Within PBEsol, NbW₅Mo₄ (110) in #123 (8.9 Å thick film) (remark: doubtful) is found to have a N(E) within ~0.2 eV of E_F of 0.784 states/eV per atom. BaSrBiF₂ (100) in #107 (8.2 Å thick film) was studied in HSE06 (remark: doubtful), where its N(E) within ~0.2 eV of E_F equals 0.231 states/eV per atom. Within r²SCAN, the (311) surface of Mg2Si in Fm-3m (22.9 Å film) is found to have a valence band maximum below the vacuum level of 3.8 eV. SrCa₃Ge₂O₈ in #38 was studied in MACE-MPA-0 (machine-learned potential), where its mean atomic volume equals 12 A^3/atom. Within r²SCAN, VCr₂CoRh₄ in #139 (remark: doubtful: it includes the strain energy of another functional's geometry) is found to have a ΔH_f of -0.1 eV per atom. Within LDA, a 2D sheet of GeTiTe₃ in #148 (layer count 1) (remark: doubtful) is found to have a ΔH_f of -0.3 eV per atom. Substitutional Ge on the Al site (Ge_Al) (site 2 of 5) in In₃Al₅PAs₇ in #8 (1 in every 15 substituted) was studied in PBEsol, where its substitution energy E_sub equals 1.5 eV. Within HISS, MnFeSn₄ (100) in #97 (6.5 Å thick film) is found to have a total magnetic moment per atom of 0.9 μB/atom. In substituting for Rh in Ca3CoRhO6 in R-3c (1 in 4) was studied in PBEsol, where its total magnetic moment per cell equals 15.98 μB and its maximum site-projected spin moment equals 2.716 μB. Within PET-OMat-S (machine-learned potential), CsKSiH₆ in #216 is found to have an incompressibility of 15 GPa. Substitutional Se on the O site (Se_O) in RbPO₂H₂ in #62 (1 in every 16 substituted) was studied in r²SCAN, where its avg. dopant–NN distance equals 2.121 Å and its lattice volume change on a per-atom basis equals 4.499 %. Substitutional Hf on the Y site (Hf_Y) in YNiIn in #157 (1 in every 9 substituted) was studied in PBEsol, where its N(E) within ~0.4 eV of E_F equals 0.688 states/eV per atom. Within LDA, substitutional Ge on the Ta site (Ge_Ta) in M-yttrium tantalate in #15 (1 in every 4 substituted) is found to have a total magnetic moment per cell of 1 μB and a maximum site-projected spin moment of 0.138 μB. Bi substituting for Hf in HfO2 in P42/nmc (1 in 16) was studied in optB86b-vdW, where its total magnetic moment per cell equals 0.997 μB and its maximum site-projected spin moment equals 0.167 μB. Within r²SCAN, Cd₅ZnS₅Se in #146 is found to have a unit cell dimension a of 7.153 Å and a c-axis lattice parameter of 20.21 Å. ZrNiCuAl (112̄0) in #187 (10.3 Å thick film) was studied in optPBE-vdW, where its computed band-gap energy equals 0.0 eV.